DFT results

orthorhombic Rh6ScTi5 [Cmmm]
functional: r2SCAN
Bader partial charge averaged over Sc sites: 1.58 e
Bader partial charge averaged over Ti sites: 1.42 e
Bader partial charge averaged over Rh sites: -1.45 e

GaNH2 [P3m1]
functional: r²SCAN+rVV10
Bader partial charge averaged over Ga sites: 1.53 e
Bader partial charge averaged over N sites: -1.49 e
Bader partial charge averaged over H sites: -0.02 e

triclinic Ag5Ga2Zn2 [P-1]
functional: r2SCAN
Bader partial charge averaged over Ag sites: -0.16 e
Bader partial charge averaged over Zn sites: 0.25 e
Bader partial charge averaged over Ga sites: 0.14 e

orthorhombic RbS3SnTl [Cmcm]
functional: r²SCAN+rVV10
Bader partial charge averaged over Rb sites: 0.82 e
Bader partial charge averaged over Tl sites: 0.64 e
Bader partial charge averaged over Sn sites: 1.54 e
Bader partial charge averaged over S sites: -1.00 e

MgMn2(PO4)2 [P-1]
functional: r²SCAN+U
Bader partial charge averaged over Mg sites: 1.78 e
Bader partial charge averaged over Mn sites: 1.60 e
Bader partial charge averaged over P sites: 3.87 e
Bader partial charge averaged over O sites: -1.59 e

tetragonal O4Rb2TaTl [I-4]
functional: r2SCAN
Bader partial charge averaged over Rb sites: 0.86 e
Bader partial charge averaged over Tl sites: 0.73 e
Bader partial charge averaged over Ta sites: 2.73 e
Bader partial charge averaged over O sites: -1.29 e

VO2 [Imm2]
functional: r²SCAN+U
Bader partial charge averaged over V sites: 2.19 e
Bader partial charge averaged over O sites: -1.09 e

monoclinic FeNbPt4 [C2/m]
functional: r2SCAN
Bader partial charge averaged over Nb sites: 1.61 e
Bader partial charge averaged over Fe sites: 0.77 e
Bader partial charge averaged over Pt sites: -0.59 e

triclinic rubidium hexafluorocobaltate(III) (Rb3CoF6) [P-1]
functional: r²SCAN+U
Bader partial charge averaged over Rb sites: 0.91 e
Bader partial charge averaged over Co sites: 1.99 e
Bader partial charge averaged over F sites: -0.79 e

hexagonal Ga3Ir2Mg3Rh [P-62m]
functional: r2SCAN
Bader partial charge averaged over Mg sites: 1.61 e
Bader partial charge averaged over Rh sites: -1.25 e
Bader partial charge averaged over Ir sites: -1.98 e
Bader partial charge averaged over Ga sites: 0.13 e

rhombohedral Bi3Sn4 [R-3m]
functional: r²SCAN+rVV10
Bader partial charge averaged over Sn sites: 0.17 e
Bader partial charge averaged over Bi sites: -0.23 e

cubic CuNi2Sb [Fm-3m]
functional: r2SCAN
Bader partial charge averaged over Ni sites: -0.14 e
Bader partial charge averaged over Cu sites: 0.10 e
Bader partial charge averaged over Sb sites: 0.17 e

Sr2PtZn4Ge3 [P-4m2]
functional: r2SCAN
Bader partial charge averaged over Sr sites: 1.40 e
Bader partial charge averaged over Pt sites: -1.07 e
Bader partial charge averaged over Zn sites: 0.15 e
Bader partial charge averaged over Ge sites: -0.78 e

tetragonal LaPPt [I4_1md]
functional: r2SCAN
Bader partial charge averaged over La sites: 1.68 e
Bader partial charge averaged over Pt sites: -0.96 e
Bader partial charge averaged over P sites: -0.72 e

K2CaSnBr6 [R3]
functional: r²SCAN+rVV10
Bader partial charge averaged over K sites: 0.86 e
Bader partial charge averaged over Ca sites: 1.56 e
Bader partial charge averaged over Sn sites: 1.23 e
Bader partial charge averaged over Br sites: -0.75 e

triclinic C7H11ClCuN2O [P-1]
functional: r²SCAN+rVV10
Bader partial charge averaged over N sites: -0.84 e
Bader partial charge averaged over H sites: 0.06 e
Bader partial charge averaged over Cu sites: 1.09 e
Bader partial charge averaged over C sites: 0.25 e
Bader partial charge averaged over O sites: -1.13 e
Bader partial charge averaged over Cl sites: -0.64 e